Simulation summary

At the r2SCAN + transition-state theory level, oxygen vacancy (V_O) in a-InGaZnO4 (168-atom sample no. 2) (remark: a learned potential made the glass; not checked against measurements) shows a log10(D [cm²/s]) (q = +2, T = 100 °C) of -16.8, a log10(D [cm²/s]) (q = +2, T = 200 °C) of -13.6, a log10(D [cm²/s]) (q = +2, T = 300 °C) of -11.6 and a log10(D [cm²/s]) (q = +2, T = 400 °C) of -10.2. At the r2SCAN + transition-state theory level, interstitial H in amorphous In-Ga oxide (In:Ga = 1:5) (180-atom sample no. 6) (remark: a learned potential made the glass; the activation energy is too high, to judge by measurements) shows a log10(D [cm²/s]) (q = +1, T = 100 °C) of -22.7, a log10(D [cm²/s]) (q = +1, T = 200 °C) of -18.3, a log10(D [cm²/s]) (q = +1, T = 300 °C) of -15.3 and a log10(D [cm²/s]) (q = +1, T = 400 °C) of -13.2. At the DD-PBE0 + transition-state theory with r2SCAN prefactors level, missing oxygen atom in amorphous In-Ga oxide with an In-to-Ga atomic ratio of 1:1 (180-atom sample no. 1) (remark: a learned potential made the glass; not checked against measurements) shows a log10(D [cm²/s]) (q = +2, T = 100 °C) of -22.1, a log10(D [cm²/s]) (q = +2, T = 200 °C) of -17.7, a log10(D [cm²/s]) (q = +2, T = 300 °C) of -14.9 and a log10(D [cm²/s]) (q = +2, T = 400 °C) of -12.9. At the r2SCAN + transition-state theory level, H at an interstitial site in a-In2O3 (180-atom sample no. 4) (remark: a learned potential made the glass; the activation energy is too high, to judge by measurements) shows a log10(D [cm²/s]) (q = +1, T = 100 °C) of -18.3, a log10(D [cm²/s]) (q = +1, T = 200 °C) of -14.7, a log10(D [cm²/s]) (q = +1, T = 300 °C) of -12.3 and a log10(D [cm²/s]) (q = +1, T = 400 °C) of -10.6. At the HISS + transition-state theory with r2SCAN prefactors level, an O vacancy in amorphous In-Ga-Zn oxide (In:Ga:Zn = 2:3:1) (174-atom sample no. 8) (remark: a learned potential made the glass; not checked against measurements; the highest saddle's energy is only estimated; corrected for the glass's own relaxation) shows a log10(D [cm²/s]) (q = +2, T = 100 °C) of -19.4, a log10(D [cm²/s]) (q = +2, T = 200 °C) of -15.6, a log10(D [cm²/s]) (q = +2, T = 300 °C) of -13.0 and a log10(D [cm²/s]) (q = +2, T = 400 °C) of -11.3. According to HSE06 (relaxed in HSE06) + transition-state theory with r2SCAN prefactors, H interstitial in an amorphous In-Ga mixed oxide (In:Ga = 1:2 by moles of metal) (180-atom sample no. 3) (remark: a learned potential made the glass; the activation energy is too high, to judge by measurements) has a log10(D [cm²/s]) (q = +1, T = 100 °C) of -16.8, a log10(D [cm²/s]) (q = +1, T = 200 °C) of -13.5, a log10(D [cm²/s]) (q = +1, T = 300 °C) of -11.3 and a log10(D [cm²/s]) (q = +1, T = 400 °C) of -9.8. According to r2SCAN + transition-state theory, interstitial H in amorphous In-Ga oxide (In:Ga = 3:1) (180-atom sample no. 8) (remark: a learned potential made the glass; the activation energy is too high, to judge by measurements) has a log10(D [cm²/s]) (q = +1, T = 100 °C) of -21.3, a log10(D [cm²/s]) (q = +1, T = 200 °C) of -17.2, a log10(D [cm²/s]) (q = +1, T = 300 °C) of -14.5 and a log10(D [cm²/s]) (q = +1, T = 400 °C) of -12.6. According to HSE06 + transition-state theory with r2SCAN prefactors, interstitial H in a non-crystalline In-Ga-Zn mixed oxide (In:Ga:Zn = 2:1:2 by moles of metal) (161-atom sample no. 5) (remark: a learned potential made the glass; the activation energy is too high, to judge by measurements) has a log10(D [cm²/s]) (q = +1, T = 100 °C) of -20.3, a log10(D [cm²/s]) (q = +1, T = 200 °C) of -16.3, a log10(D [cm²/s]) (q = +1, T = 300 °C) of -13.7 and a log10(D [cm²/s]) (q = +1, T = 400 °C) of -11.9. According to DD-PBE0 + transition-state theory with r2SCAN prefactors, an O vacancy in amorphous Ga-Zn oxide (Ga:Zn = 1:5) (mean over samples) (remark: a learned potential made the glass; not checked against measurements) has a log10 of the effective defect diffusivity in cm²/s at 100 °C, Fermi level at the conduction band minimum, including trapping at charge 0 of -35.6, a log10 of the effective defect diffusivity in cm²/s at 200 °C, Fermi level at the conduction band minimum, including trapping at charge 0 of -28.3, a log10 of the effective defect diffusivity in cm²/s at 300 °C, Fermi level at the conduction band minimum, including trapping at charge 0 of -23.5 and a log10 of the effective defect diffusivity in cm²/s at 400 °C, Fermi level at the conduction band minimum, including trapping at charge 0 of -20.1. At the r2SCAN + transition-state theory level, oxygen vacancy in 2:1:3 amorphous In-Ga-Zn oxide (In:Ga:Zn cation ratio) (162-atom sample no. 1) (remark: a learned potential made the glass; not checked against measurements; corrected for the glass's own relaxation) shows a log10(D [cm²/s]) (q = +2, T = 100 °C) of -26.0, a log10(D [cm²/s]) (q = +2, T = 200 °C) of -20.8, a log10(D [cm²/s]) (q = +2, T = 300 °C) of -17.5 and a log10(D [cm²/s]) (q = +2, T = 400 °C) of -15.2. According to r2SCAN + transition-state theory, oxygen vacancy in 4:2:3 amorphous In-Ga-Zn oxide (In:Ga:Zn cation ratio) (168-atom sample no. 3) (remark: a learned potential made the glass; not checked against measurements; corrected for the glass's own relaxation) has a log10(D [cm²/s]) (q = +2, T = 100 °C) of -19.7, a log10(D [cm²/s]) (q = +2, T = 200 °C) of -15.5, a log10(D [cm²/s]) (q = +2, T = 300 °C) of -12.8 and a log10(D [cm²/s]) (q = +2, T = 400 °C) of -11.0. According to r2SCAN + transition-state theory, interstitial H in amorphous In-Ga-Zn oxide (In:Ga:Zn = 1:1:4) (156-atom sample no. 2) (remark: a learned potential made the glass; the activation energy is too high, to judge by measurements) has a log10(D [cm²/s]) (q = +1, T = 100 °C) of -17.3, a log10(D [cm²/s]) (q = +1, T = 200 °C) of -13.9, a log10(D [cm²/s]) (q = +1, T = 300 °C) of -11.7 and a log10(D [cm²/s]) (q = +1, T = 400 °C) of -10.2. According to r2SCAN + transition-state theory, interstitial H in a non-crystalline In-Ga-Zn mixed oxide (In:Ga:Zn = 5:1:6 by moles of metal) (162-atom sample no. 4) (remark: a learned potential made the glass; the activation energy is too high, to judge by measurements) has a log10(D [cm²/s]) (q = +1, T = 100 °C) of -14.3, a log10(D [cm²/s]) (q = +1, T = 200 °C) of -11.6, a log10(D [cm²/s]) (q = +1, T = 300 °C) of -9.8 and a log10(D [cm²/s]) (q = +1, T = 400 °C) of -8.6. According to HSE06 (relaxed in HSE06) + transition-state theory with r2SCAN prefactors, an O vacancy in amorphous Ga2O3 (mean over samples) (remark: a learned potential made the glass; not checked against measurements) has a log10(D [cm²/s]) (q = +2, T = 100 °C) of -24.2, a log10(D [cm²/s]) (q = +2, T = 200 °C) of -19.3, a log10(D [cm²/s]) (q = +2, T = 300 °C) of -16.2 and a log10(D [cm²/s]) (q = +2, T = 400 °C) of -14.0. According to HSE06 (relaxed in HSE06) + transition-state theory with r2SCAN prefactors, an O vacancy in amorphous In-Ga-Zn oxide (In:Ga:Zn = 4:1:1) (174-atom sample no. 3) (remark: a learned potential made the glass; not checked against measurements) has a log10 of the effective defect diffusivity in cm²/s at 100 °C, Fermi level at the conduction band minimum, including trapping at charge 0 of -16.1, a log10 of the effective defect diffusivity in cm²/s at 200 °C, Fermi level at the conduction band minimum, including trapping at charge 0 of -13.1, a log10 of the effective defect diffusivity in cm²/s at 300 °C, Fermi level at the conduction band minimum, including trapping at charge 0 of -11.3 and a log10 of the effective defect diffusivity in cm²/s at 400 °C, Fermi level at the conduction band minimum, including trapping at charge 0 of -9.9.